AgTlTe in Pnma, biaxial ε_∥ = -0.8%, (001) plane; PBEsol; energy relative to the unstrained structure: 0.308 meV per atom; ⟨σ_∥⟩ (tension positive): -0.231 GPa
SnPbSi in Imm2; LDA (remark: without LO-TO splitting); highest optical phonon frequency at Γ: 361 1/cm
CaPd7 in Fm-3m; SevenNet-l3i5 (machine-learned potential); bulk elastic modulus: 141 GPa
Ti4V in I4/m; HSE06; formation energy per atom: 0.13 eV per atom
ZrAuIn in P63mc; r²SCAN; formation energy per atom: -0.55 eV per atom
AuSbS in Pmn21; TASK; N(E) within ~0.2 eV of E_F: 0.167 states/eV per atom
CuSnO2 in P63/mmc; r²SCAN; frequency of the lowest Γ-point optical mode (negative values denote imaginary frequencies): 20.08 1/cm
Ti6Cd2Cu in Fmmm; r²SCAN; lattice constant a: 3.975 angstrom; unit-cell parameter b: 11.95 angstrom; c-axis length: 13.01 angstrom; calculated density: 6.190 g/cm^3; mean nearest-neighbour distance: 2.777 angstrom; minimum distance from Cu to its nearest neighbors: 2.746 angstrom